chalcopyrite cadmium tin arsenide, Cd-site Mg, 1 in every 8 substituted / r²SCAN+rVV10 (remark: doubtful: it includes the strain energy of another functional's geometry) / substitution energy: -0.89 eV
WCrFeAl [F-43m], Al-site Si, 1 in every 8 substituted / r²SCAN+rVV10 (remark: doubtful: the cells may be in different spin or electronic states, so their differences needn't come from the stated change) / substitution energy: -0.23 eV
YPt₅Pd₂ [Pbam], Pd-site Cu, 1 in every 8 substituted / HSE06 / substitution energy: -0.07 eV
C15 TiCo₂, Ti-site Ca, 1 in every 8 substituted / PBEsol / substitution energy: 2.01 eV
Y6Sb2As3Te [P-1], W substituting for Sb, 1 in 6 / PBEsol / substitution energy: 6.75 eV
In7N3P3As [Cm], Si substituting for P (site 1 of 3), 1 in 6 / PBEsol (remark: doubtful: it relaxed to a cell whose proportions differ from the given one's by over 8%) / substitution energy: 1.44 eV
AgNCO [R-3], Ag-site Fe, 1 in every 6 substituted / HSE06 / substitution energy: -0.05 eV
calcium hexafluorotitanate (CaTiF₆) [C2/m], Ca-site Lu, 1 in every 4 substituted / PBEsol / substitution energy: 0.05 eV
magnesium peroxide (MgO₂) [Pa-3], Mg-site Li, 1 in every 16 substituted / r2SCAN / substitution energy: 3.60 eV
SbTe₅ [P2/m], Sb-site In, 1 in every 4 substituted / PBEsol / substitution energy: -0.39 eV
NaCa₃RuO₆ [R-3c], Ru-site Mn, 1 in every 4 substituted / HSE06 (remark: not the ground state; doubtful: it includes the strain energy of another functional's geometry) / substitution energy: 0.04 eV
orthorhombic SrCuO₂, O-site S (3-fold site), 1 in every 16 substituted / BLYP (remark: doubtful: it includes the strain energy of another functional's geometry) / substitution energy: 2.48 eV
NaGaSi [P-3m1], Na-site Ca, 1 in every 18 substituted / AM05 (remark: doubtful: it includes the strain energy of another functional's geometry) / substitution energy: -1.03 eV
InAl2P2Sb [Cm], Se substituting for P (next to 3 Al and 1 In), 1 in 12 / r2SCAN (remark: doubtful) / substitution energy: 0.62 eV
Mg4YCu [Cmmm], Cd substituting for Mg (site 2 of 6), 1 in 32 / MS0 (remark: doubtful: it includes the strain energy of another functional's geometry) / substitution energy: -0.36 eV
AuCuTeSe₃ [P2₁/m], Te-site Nb, 1 in every 4 substituted / optB88-vdW (remark: doubtful: it includes the strain energy of another functional's geometry) / substitution energy: 1.68 eV